Simulation summary

* GeH4 adsorbed on bare Ir(111), coverage 0.98 per nm², reacted: split into GeH (on Ir) and 3 × H (on Ir), 3 Ge-H bonds opened: RPBE shortest bond from adsorbate Ge to surface Ir 2.42 Å